Q: What does PW91 give for La4HfTi3O14 (R-3m)?
A: The alloy formation enthalpy from the Fd-3m parent compounds La₂Ti₂O₇ and La₂Hf₂O₇ is 2.474 meV/atom.